Simulation summary

F-terminated amorphous Al2O3 (7.2 F nm⁻²), surface F atom (bonded to Al; accepting an H bond from Br; 0.4 Å above the adsorbate-free surface's top heavy atom) beside intact adsorbed HBr, coverage = 0.90/nm2 by r²SCAN on r²SCAN+rVV10 geometries (remark: one small patch, and a learned potential made the glass; the surface is metastable, as it has a lower form; a bond of the surface opens) -> Bader charge of F (ground state) -0.82 e, Bader charge of F (with the core hole, counting its charge) -0.01 e
clean (-111) face of HfO2 in the monoclinic phase, F atom (bonded to Hf of the surface) of reacted MoF6 (split into F5Mo (on Hf and O) and F (on Hf)), coverage = 0.76/nm2 by r²SCAN on r²SCAN+rVV10 geometries (remark: other products may be lower) -> Bader charge of F (ground state) -0.76 e, Bader charge of F (with the core hole, counting its charge) -0.01 e, adsorbate's gain of Bader electrons with the core hole (which overstates the charge transfer) 0.19